Simulation summary

Calculations on VNiGe (No. 62) with HSE yield a D(E) averaged from about 0.4 eV below to about 0.4 eV above E_F of 0.509 states/eV per atom.
Calculations on Ta4CdC2As (Amm2) with r²SCAN yield a cell volume per atom of 15 A^3/atom.
With r²SCAN, we obtain for Mg₃Ni₂In₂ (No. 166) a calculated band gap E_g of 0.0 eV.
Calculations on the (100) surface of BaSrCdPBi (Cmc21) (6.9 Å film) with HSE yield an EA of 3.1 eV.
Calculations on BaYNO (No. 29) with SevenNet-0+D3(BJ) (machine-learned potential) yield a formation enthalpy of -2.1 eV per atom.
With B3PW91, we obtain for SrO₂ (No. 63) a calculated largest gap near E_F of 4.816 eV and a calculated occupied-unoccupied gap of 4.816 eV.
With r2SCAN+D3(BJ)-ATM, we obtain for C at the Si position (CSi) in Ti₅Si₃ (No. 193) (with 5.56% carbon) a D(E) averaged from about 0.4 eV below to about 0.4 eV above E_F of 0.629 states/eV per atom.
With r²SCAN, we obtain for Pt₂ZnAu (No. 15) a volumetric mass density of 17.57 g cm⁻³, an average distance from each atom to its closest neighbor of 2.682 Å, an a of 5.554 Å, a lattice parameter b of 11.01 Å, a cell length c of 4.855 Å and a β (conventional cell) of 123.8 degrees.